Simulation summary

| Formula | Space group | Case | Method | Remark | Result |
|---|---|---|---|---|---|
| 4H-silicon carbide | - | Al atom occupying a C lattice site, polytype 4H, site C_h, q = -1, N_def = 1E20 cm^-3, carrier scattering excluded | HSE06 (partly with r2SCAN force constants) + T-matrix and Boltzmann transport | the same calculation in r2SCAN missed its lab check on dopants that give free carriers; from a small supercell, whose images affect the defect strongly | average phonon-defect scattering rate at 2 THz due to the mass difference only 0.021 ns⁻¹; average phonon-defect scattering rate at 3 THz due to the mass difference only 0.11 ns⁻¹; average phonon-defect scattering rate at 4 THz due to the mass difference only 0.38 ns⁻¹; average phonon-defect scattering rate at 6 THz due to the mass difference only 2.5 ns⁻¹; average phonon-defect scattering rate at 8 THz due to the mass difference only 16 ns⁻¹; average phonon-defect scattering rate at 12 THz due to the mass difference only 11 ns⁻¹ |
| rhombohedral indium gallium zinc oxide (ZnInGaO₄) | R3m, rhombohedral | B atom occupying a Ga lattice site, ordered cell, neutral defect density 1e20 cm⁻³ | HSE06 (partly with r2SCAN force constants) + T-matrix and Boltzmann transport | the same calculation in r2SCAN missed its lab check; the real, disordered material conducts heat much less well | average phonon-defect scattering rate at 0.5 THz due to the mass difference only 0.0037 ns⁻¹; average phonon-defect scattering rate at 1 THz due to the mass difference only 0.056 ns⁻¹; average phonon-defect scattering rate at 1.5 THz due to the mass difference only 0.27 ns⁻¹; average phonon-defect scattering rate at 2 THz due to the mass difference only 0.75 ns⁻¹; average phonon-defect scattering rate at 3 THz due to the mass difference only 1.1 ns⁻¹; average phonon-defect scattering rate at 4 THz due to the mass difference only 3.9 ns⁻¹ |
| alpha-alumina | R3̄c, rhombohedral | Cl atom occupying an O lattice site, charge +1, defect conc. 1E20 cm-3, w/o free-carrier scattering | r2SCAN + T-matrix and Boltzmann transport | this method missed its lab check on dopants that give free carriers | average phonon-defect scattering rate at 2 THz due to the mass difference only 0.037 ns⁻¹; average phonon-defect scattering rate at 3 THz due to the mass difference only 0.21 ns⁻¹; average phonon-defect scattering rate at 4 THz due to the mass difference only 0.75 ns⁻¹; average phonon-defect scattering rate at 6 THz due to the mass difference only 6.4 ns⁻¹; average phonon-defect scattering rate at 8 THz due to the mass difference only 23 ns⁻¹; average phonon-defect scattering rate at 12 THz due to the mass difference only 30 ns⁻¹ |
| zinc-blende Ge₀.₅Si₀.₅ | F4̄3m, cubic | Pb atom occupying a Si lattice site, ordered cell, neutral defect density 1e20 cm⁻³ | r2SCAN + T-matrix and Boltzmann transport | this method missed its lab check; the real, disordered material conducts heat much less well | average phonon-defect scattering rate at 0.5 THz due to the mass difference only 0.064 ns⁻¹; average phonon-defect scattering rate at 1 THz due to the mass difference only 1.5 ns⁻¹; average phonon-defect scattering rate at 1.5 THz due to the mass difference only 17 ns⁻¹; average phonon-defect scattering rate at 2 THz due to the mass difference only 220 ns⁻¹; average phonon-defect scattering rate at 3 THz due to the mass difference only 55 ns⁻¹; average phonon-defect scattering rate at 4 THz due to the mass difference only 39 ns⁻¹ |
| zinc-blende indium phosphide | F4̄3m, cubic | N atom occupying a P lattice site, neutral defects at 1e20 cm⁻³ | r2SCAN + T-matrix and Boltzmann transport | this method missed its lab check | average phonon-defect scattering rate at 0.5 THz due to the mass difference only 0.0011 ns⁻¹; average phonon-defect scattering rate at 1 THz due to the mass difference only 0.021 ns⁻¹; average phonon-defect scattering rate at 1.5 THz due to the mass difference only 0.18 ns⁻¹; average phonon-defect scattering rate at 2 THz due to the mass difference only 0.92 ns⁻¹; average phonon-defect scattering rate at 3 THz due to the mass difference only 0.74 ns⁻¹ |
| bixbyite indium oxide | Ia3̄, cubic | C atom occupying an In lattice site, In site with C2 symmetry, +1 charge state, off-site C resembling an interstitial-vacancy pair, free-carrier scattering neglected, defect concentration 1×10²⁰ cm⁻³ | HSE06 (partly with r2SCAN force constants) + T-matrix and Boltzmann transport | the same calculation in r2SCAN missed its lab check on dopants that give free carriers; rough, as an atom is too loosely held to be harmonic | average phonon-defect scattering rate at 0.5 THz due to the mass difference only 0.011 ns⁻¹; average phonon-defect scattering rate at 1 THz due to the mass difference only 0.17 ns⁻¹; average phonon-defect scattering rate at 1.5 THz due to the mass difference only 0.79 ns⁻¹; average phonon-defect scattering rate at 2 THz due to the mass difference only 2.3 ns⁻¹; average phonon-defect scattering rate at 3 THz due to the mass difference only 11 ns⁻¹; average phonon-defect scattering rate at 4 THz due to the mass difference only 34 ns⁻¹ |
| cubic BAs | F-43m | Zn on B's site, charge -1, no free-carrier scattering, 1e20 defects/cm³ | PBEsol (partly with r2SCAN force constants) + T-matrix and Boltzmann transport | the same calculation in r2SCAN missed its lab check on dopants that give free carriers | average phonon-defect scattering rate at 1.5 THz due to the mass difference only 0.15 ns⁻¹; average phonon-defect scattering rate at 2 THz due to the mass difference only 0.55 ns⁻¹; average phonon-defect scattering rate at 3 THz due to the mass difference only 5.0 ns⁻¹; average phonon-defect scattering rate at 4 THz due to the mass difference only 34 ns⁻¹; average phonon-defect scattering rate at 6 THz due to the mass difference only 16 ns⁻¹; average phonon-defect scattering rate at 8 THz due to the mass difference only 8.8 ns⁻¹ |
| wurtzite aluminum nitride | - | O atom occupying a N lattice site, 1E20 defects/cm3 of charge -1, O relaxes away from the ideal site, phonon scattering by carriers not included | r2SCAN + T-matrix and Boltzmann transport | this method missed its lab check on dopants that give free carriers | average phonon-defect scattering rate at 2 THz due to the mass difference only 0.00060 ns⁻¹; average phonon-defect scattering rate at 3 THz due to the mass difference only 0.0031 ns⁻¹; average phonon-defect scattering rate at 4 THz due to the mass difference only 0.0098 ns⁻¹; average phonon-defect scattering rate at 6 THz due to the mass difference only 0.057 ns⁻¹; average phonon-defect scattering rate at 8 THz due to the mass difference only 0.28 ns⁻¹; average phonon-defect scattering rate at 12 THz due to the mass difference only 0.17 ns⁻¹ |
| β-gallium oxide | - | As atom occupying an O lattice site, threefold-coordinated O site with two tetrahedral Ga neighbors, -1 charge state, As displaced off-site, free-carrier scattering neglected, defect concentration 1×10²⁰ cm⁻³ | PBEsol (partly with r2SCAN force constants) + T-matrix and Boltzmann transport | the same calculation in r2SCAN missed its lab check on dopants that give free carriers; the longest shear waves are probably too slow | average phonon-defect scattering rate at 1 THz due to the mass difference only 0.066 ns⁻¹ |